An O atom (bonded to 3 In and 1 Zn at 2.09 to 2.16 Å) in low-density amorphous structure of InGaZnO4 at 5.53 grams per cubic centimetre (quenched structure 3, no defects) was studied in r2SCAN with semicore states (remark: such values missed their lab check; a learned potential made the glass), where its C_Q (e²qQ/h) of ¹⁷O equals -2.87 MHz.